{"formula": "Sc₄RuInGa₂", "sg": "No. 166", "case": "neutral vacant Ru site, 32-atom cell, from the pure elements", "xc": "r2SCAN+rVV10+SOC", "formation energy E_f [eV]": 1.45}
{"formula": "Zr₃GeN", "sg": "No. 63", "case": "O on the N site, 1 in 6", "xc": "r2SCAN+D3(BJ)-ATM", "substitution energy [eV]": -1.67}
{"formula": "Na₂Li₂SrP₂", "sg": "No. 166", "case": "(112̄0) slab, 6.6 Å film", "xc": "r2SCAN+D3(BJ)-ATM", "surface formation energy [J m⁻²]": 0.90}
{"formula": "La₄InGe", "sg": "No. 11", "case": "K on the La site (next to 2 Ge and 1 In), 1 in 16", "xc": "HSE", "remark": "doubtful: it includes the strain energy of another functional's geometry", "substitution energy [eV]": 1.63}
{"formula": "Ta4Nb2Mo", "sg": "Cmmm", "xc": "r²SCAN", "V/N [A^3/atom]": 18.1}
{"formula": "Ru3Sn2S2", "sg": "R-3m", "case": "neutral Sn vacancy (6-fold site), 28-atom cell", "xc": "r2SCAN+SOC", "D(E) averaged from about 0.4 eV below to about 0.4 eV above EF [states/eV per atom]": 0.955}
{"formula": "HfTiMoCo", "sg": "F-43m", "xc": "r²SCAN", "a [Å]": 6.270, "mass density [g/cm3]": 10.27, "mean nearest-neighbour distance [Å]": 2.715, "shortest interatomic contact [Å]": 2.715}
{"formula": "CuZnF₅", "sg": "No. 15", "case": "neutral vacant F site (site 1 of 3), 28-atom cell", "xc": "HSE12", "remark": "not the ground state", "computed energy separation between the highest filled and lowest empty states [eV]": 0.000, "net spin magnetization integrated over the cell [μ_B]": 5, "largest on-site spin moment [μ_B]": 1.362}
{"formula": "AgNCO", "sg": "No. 11", "xc": "PBEsol0", "computed largest energy gap near the Fermi level [eV]": 5.022, "computed energy separation between the highest filled and lowest empty states [eV]": 5.022}
{"formula": "monoclinic wolframite scandium orthoniobate", "case": "Ca on the Sc site, 1 in 4", "xc": "LDA", "remark": "doubtful: it includes the strain energy of another functional's geometry", "substitution energy [eV]": 3.86}
{"formula": "SnGe", "sg": "R3m", "case": "neutral Sn vacancy (site 5 of 7), 42-atom cell", "xc": "r²SCAN", "average outward relaxation of the first-neighbor shell around the defect [Å]": -0.685, "largest displacement of a host atom [Å]": 2.413}
{"formula": "Pt₂Au", "sg": "No. 139", "case": "(100) slab, 5.6 Å film", "xc": "HSE", "computed band-gap energy [eV]": 0.00}
{"formula": "hexagonal elpasolite Cs₂NaGaF₆", "case": "Sr on the Cs site (19-fold site), 1 in 8", "xc": "HSE", "a [Å]": 6.314, "c-axis lattice parameter [Å]": 30.71, "average bond length at the dopant site (19 nearest neighbors) [Å]": 3.455, "relative change in mean atomic volume [%]": 1.121}
{"formula": "LaGaOS2", "sg": "Pbcm", "case": "P substituting for O, 1 in 8", "xc": "r2SCAN0", "computed energy separation between the highest filled and lowest empty states [eV]": 2.028, "net spin magnetization integrated over the cell [μ_B]": 1, "largest on-site spin moment [μ_B]": 0.380}
{"formula": "NbCrPt₁₄", "sg": "No. 2", "xc": "GGA-PBEsol", "D(E) averaged from about 0.4 eV below to about 0.4 eV above EF [states/eV per atom]": 1.035, "spin polarisation of the electronic states near the Fermi level [%]": 16.28, "largest on-site spin moment [μ_B]": 2.212, "excess enthalpy over a mechanical mixture of C2/m NbPt₇ and C2/m CrPt₇ [meV atom⁻¹]": 2.142}
{"formula": "AsP", "sg": "No. 156", "case": "neutral O interstitial, 36-atom cell", "xc": "rVV10", "largest displacement of a host atom [Å]": 0.241}